crystal; symmetry; functional; magnetization M [Bohr magnetons per atom]
BaNbMnP2; I-4m2, No. 119; optB88-vdW; 0.34